Ge2SSe, sheet, +1% biaxial strain in its plane
functional: DFT-PBE
remark: doubtful: it relaxed to a cell whose proportions differ from the given one's by over 8%
computed bandgap: 1.51 eV

zinc-blende BN, biaxially strained by +2% in the (001) plane
functional: GW (G0W0 from PBE)
computed bandgap: 5.48 eV
observed: unstrained BN (zinc blende, F-43m): band gap 6.1 eV (indirect)

CoIn3 (#136), +1.5% biaxial (001) strain at constant perpendicular cell length
functional: AM05
computed bandgap: 0.00 eV

cubic CsGeBr3 (#221)
functional: PBEsol+D3
computed bandgap: 0.25 eV

Li2ZrN2 (#164), +1.5% axial strain in the [11-20] direction
functional: GLLB-SC
computed bandgap: 3.49 eV

SnS2 (#122), +2.4% biaxial (001) strain at constant perpendicular cell length
functional: HSE06@PBE
computed bandgap: 2.88 eV
observed: SnS2 (P-3m1): band gap 2.22 eV (single crystal, n-type, grown by chlorine vapor transport)

Si2CGe (#160), +3% axial strain in the [0001] direction
functional: DFT-PBE
computed bandgap: 0.00 eV

Ru2Co2CuAl3 (P2/m)
functional: WC
computed bandgap: 0.00 eV

SnGe2Si3N8 (#6), +2% axial strain in the [001] direction
functional: HSE06@PBE
computed bandgap: 3.62 eV

NaInBr4 (P3m1)
functional: r²SCAN+D4
computed bandgap: 0.16 eV

AuInS3 (#15)
functional: HSE06@PBE
computed bandgap: 1.19 eV

Al2BN3 (#156), at 4 GPa
functional: HSE06@PBE
computed bandgap: 5.78 eV